At the HSE06-D3(BJ)//r2SCAN+rVV10 level, the etch step (*O)SiCl3 + Cl2(g) → *OCl + SiCl4(g) (Cl2 breaking the last Si-O back bond; once the site has reacted with 2 HCl) on Cl-terminated α-cristobalite SiO2(101) (4.9 Cl nm⁻²) (1.63 nm² surface cell) (remark: r2SCAN+rVV10 missed its lab check on barriers; a lower path may exist) shows an activation barrier (from the adsorbed state) of 3.01 eV, a transition-state energy (relative to the separated reactants) of 2.72 eV, a reverse barrier (from the adsorbed products) of 1.60 eV and an overall barrier (largest rise from any state to a later one, desorption included) of 3.01 eV.